Calculated properties

Ir₆MnMo [P4/mmm]; r²SCAN; Mo 4d projected DOS at the Fermi level (states/eV per Mo atom): 0.36; Mn 3d projected DOS at the Fermi level (states/eV per Mn atom): 0.44; Ir 5d projected DOS at the Fermi level (states/eV per Ir atom): 0.60
Ag₂Ba₃Sn₄ [C2/m]; r²SCAN; Ba 5d projected DOS at the Fermi level (states/eV per Ba atom): 0.66; Ag 4d projected DOS at the Fermi level (states/eV per Ag atom): 0.075; Sn 5s projected DOS at the Fermi level (states/eV per Sn atom): 0.019; Sn 5p projected DOS at the Fermi level (states/eV per Sn atom): 0.69
K₂O₁₂Os₃Rh [R3̄m]; r²SCAN; O 2p PDOS per atom integrated over occupied states: 4.8; centroid of the occupied O 2p PDOS (EF = 0): -4.36 eV
PTe₃Y₄ [I4/mmm]; r²SCAN+rVV10; Vzz(P): -4.13 ×10²¹ V/m²; (Vxx − Vyy)/Vzz at the P site: 0.00
NaCr5S8 [Cm]; HSE06; computed energy gap: 2.15 eV
Ca₂NiPtSn₄ [Amm2]; r²SCAN; Sn 5p PDOS per atom integrated over occupied states: 3.0; centroid of the occupied Sn 5p PDOS (EF = 0): -3.28 eV
Ag₂Rb₂Te₄V [C222]; r²SCAN+rVV10; vanadium site moment: 1.39 Bohr magnetons; tellurium site moment: -0.06 Bohr magnetons
Ag₂GaSr₆ [Fmmm]; r²SCAN; ħω_p: 2.54 eV; RMS Fermi velocity: 3.76 ×10⁵ m/s; ρ·λ: 31.7 ×10⁻¹⁶ Ω m²; minimum plasma frequency: 1.92 eV; highest plasma frequency ωp in any direction: 3.42 eV; ρ × λ (best axis): 19.7 ×10⁻¹⁶ Ω m²